Computed values

[DFT (LDA)] wurtzite AlN co-doped with Ca (8.33% of cation sites) and Ti (8.33% of cation sites), stress-free, one quasi-random Al40Ca4Ti4N48 cell (remark: not checked against measurements): lattice constant a = 3.162 Å, lattice constant c = 4.976 Å
[r2SCAN+rVV10] GaN in the wurtzite structure with 2.08% of its cations and 2.08% of its nitrogen atoms removed to form compensating vacancies, stress-free, Ga47N47 cell: lattice constant a = 3.184 Å, lattice constant c = 5.186 Å
[DFT (LDA)] AlN in the flat-layer P6_3/mmc-type hexagonal structure (planarity imposed), with Ca on 25% and Ti on 25% of cation sites, stress-free, one quasi-random Al24Ca12Ti12N48 cell (remark: not checked against measurements): lattice constant a = 3.481 Å, lattice constant c = 4.316 Å
[r2SCAN+rVV10] polar orthorhombic (Pca21) Hf0.5Zr0.5O2 with Ge on 6.25% of the cation sites, stress-free, one quasi-random Hf15Zr15Ge2O64 cell (remark: not checked against measurements): lattice constant a = 5.278 Å, lattice constant b = 5.018 Å, lattice constant c = 5.051 Å